{"formula": "F-doped SnO2 (P42/mnm, 1.04% of O sites substituted, 5.7×10²⁰ cm⁻³)", "case": "periodic array of neutral dopants, at the undoped r2SCAN lattice, no spin-orbit coupling", "xc": "r²SCAN", "remark": "not checked against measurements", "band velocity at E_F normalised to the undoped value after correction for band folding by the dopant array": 1, "spectral weight of the band crossing E_F after unfolding [%]": 99, "site-projected band weight on F (Fermi surface) [%]": 0.4, "projection of the pristine host band onto the atom the dopant replaces, at the Fermi surface [%]": 0.5}
{"formula": "Ga-doped 4H-SiC (P6₃mc, 1.3×10²¹ cm⁻³, 2.78% of C sites substituted)", "case": "periodic array of neutral dopants, site beside 4 Si (hexagonal), at the undoped r2SCAN lattice, site symmetry 3m, no spin-orbit coupling", "xc": "HSE06 on r²SCAN geometries", "remark": "not checked against measurements; another form is close in energy, and other methods may prefer it", "band velocity relative to the undoped band's (corrected for the array's band folding, valence band, at the level that one hole per dopant would reach)": 0.92, "unfolded valence-band spectral weight retained at the filling level for one hole per dopant atom [%]": 74, "share of the band on Ga (valence band, at the level that one hole per dopant would reach) [%]": 0.6, "share of the band on the replaced atom before doping (valence band, at the level that one hole per dopant would reach) [%]": 2.1}
{"formula": "3C-SiC (F-43m) with Bi on 1.56% of the C sites (7.6×10²⁰ cm⁻³)", "case": "periodic array of neutral dopants, at the undoped r2SCAN lattice, no spin-orbit coupling", "xc": "r²SCAN", "remark": "not checked against measurements", "band velocity at E_F normalised to the undoped value after correction for band folding by the dopant array": 1.02, "spectral weight of the band crossing E_F after unfolding [%]": 77, "site-projected band weight on Bi (Fermi surface) [%]": 3.7, "projection of the pristine host band onto the atom the dopant replaces, at the Fermi surface [%]": 0.4}
{"formula": "InGaZnO4:Y (R3m, 25% substitution on the Ga site, [Y] = 3.1×10²¹ cm⁻³)", "case": "crystal with Ga and Zn in separate layers, periodic array of neutral dopants, at the undoped r2SCAN lattice, no spin-orbit coupling", "xc": "HSE06 on r²SCAN geometries", "remark": "not checked against measurements", "doped-to-undoped conduction band velocity ratio at the filling level for one electron per dopant, corrected for supercell band folding": 1.05, "spectral weight of the unfolded conduction band at the hypothetical E_F for n = N_dopant [%]": 86, "fraction of conduction-band weight on yttrium at the level one electron per dopant would fill to [%]": 3.0, "projected weight of the undoped conduction band on the atom to be replaced, at the level one electron per dopant would reach [%]": 4.3}